Calculated properties

* orthorhombic Ba1 Ca2 Sr1 Te6 Zn2 (Amm2, #38): HISS hole mass (harmonic mean over directions) 0.398 m_e, highest zone-centre vibration of the computed cell 203.4 cm⁻¹, energy of mixing from BaCaZnTe3 and SrCaZnTe3 in the Cmcm structure 2.310 meV/atom
* cubic In1 Li1 Pt1 Zr1 (F-43m, #216): WC hole mass (harmonic mean over directions) 0.739 m_e
* trigonal Al1 Cs2 H6 Li1 (P-3m1, #164): GGA-PBEsol hole mass (harmonic mean over directions) 1.033 m_e, shear modulus (Hill average) 13.75 GPa, Young's modulus (Hill average) 33.48 GPa, elastic constant C11 40.41 GPa, elastic constant C12 14.70 GPa, elastic constant C13 0.43 GPa
* Sr2LaBiO6 (R-3): GGA-PBEsol hole mass (harmonic mean over directions) 1.745 m_e, shear modulus (Hill average) 48.91 GPa, Young's modulus (Hill average) 127.3 GPa, elastic constant C11 201.1 GPa, elastic constant C12 94.43 GPa
* rhombohedral Cd1 Mg2 O4 Zn1 (R-3m, #166): LDA (VWN) (remark: doubtful) hole mass (harmonic mean over directions) 1.172 m_e
* rhombohedral cadmium metastannate (R3c, #161): GGA-PBEsol hole mass (harmonic mean over directions) 2.068 m_e, shear modulus (Hill average) 72.10 GPa, Young's modulus (Hill average) 188.6 GPa, elastic constant C11 297.4 GPa, elastic constant C12 144.5 GPa, elastic constant C13 109.6 GPa
* CaLa2O4 (Fd-3m): GGA-PBEsol hole mass (harmonic mean over directions) 2.355 m_e, shear modulus (Hill average) 36.16 GPa, Young's modulus (Hill average) 96.42 GPa, elastic constant C11 137.5 GPa, elastic constant C12 75.95 GPa
* orthorhombic Ba3 O7 Sn2 (Cmmm, #65): r²SCAN hole mass (harmonic mean over directions) 1.294 m_e
* monoclinic S6 Se1 Te1 Zn8 (Pm, #6): r²SCAN hole mass (harmonic mean over directions) 0.456 m_e
* rhombohedral Al3 As3 Ga1 Sb1 (R3m, #160): r²SCAN hole mass (harmonic mean over directions) 0.205 m_e
* triclinic Br1 Cl2 I1 N2 (P-1, #2): HSE06+D3(BJ) (remark: doubtful) hole mass (harmonic mean over directions) 1.374 m_e
* orthorhombic Al1 Fe1 Ga1 (Fdd2, #43): r²SCAN+rVV10 hole mass (harmonic mean over directions) 0.272 m_e, energy of mixing from FeAl2 and FeGa2 in the Fddd structure -24.92 meV/atom
* rhombohedral Ga1 In2 P3 (R3, #146): WC hole mass (harmonic mean over directions) 0.163 m_e
* tetragonal Ca1 Ge1 S4 Tl2 (I-42m, #121): r²SCAN+SOC hole mass (harmonic mean over directions) 0.619 m_e
* CaSiTeO6 (P-6c2): r²SCAN+D3(BJ)-ATM hole mass (harmonic mean over directions) 2.613 m_e
* InGa4PAs4 (Cm): r²SCAN hole mass (harmonic mean over directions) 0.132 m_e, highest zone-centre vibration of the computed cell 350.7 cm⁻¹